Simulation summary

reaction Ir(cod)(Cp)* + O* → Ir(cyclo[CCHCHCHCH])(cod)* + OH* on Ir(211), cod: 1,5-cyclooctadiene by r²SCAN+rVV10//rev-vdW-DF2 (remark: the same calculation in rev-vdW-DF2 missed its lab check; an adsorbate's ring lies on the surface, and has nearly left its metal; the barrier may be far too high, as the path may not begin at the reactant's lowest pose) => Ea relative to separately adsorbed reactants 1.60 eV
surface reaction CHCHCHCHCCHCH(ads) + O(ads) → CHCHCCHCHCHC(ads) + OH(ads) on Rh(100) by optB88-vdW//rev-vdW-DF2 (remark: the same calculation in rev-vdW-DF2 missed its lab check) => Ea relative to separately adsorbed reactants 0.88 eV